At the r2SCAN level, tetragonal NbRhPdAu in No. 119 shows an unscreened plasma frequency of 4.58 eV, an rms electron group velocity at EF of 5.47 ×10⁵ m/s, a product of resistivity and mean free path of 13.6 ×10⁻¹⁶ Ω m², a ħω_p,min of 4.32 eV, a largest principal value of ωp of 5.05 eV and a resistivity–mean free path product along the best axis of 10.8 ×10⁻¹⁶ Ω m².

According to r2SCAN+rVV10, hexagonal SrPd3Bi3 in No. 176 has an unscreened plasma frequency of 3.05 eV, an rms electron group velocity at EF of 4.04 ×10⁵ m/s, a product of resistivity and mean free path of 22.7 ×10⁻¹⁶ Ω m², a ħω_p,min of 2.54 eV, a largest principal value of ωp of 3.88 eV and a resistivity–mean free path product along the best axis of 14.9 ×10⁻¹⁶ Ω m².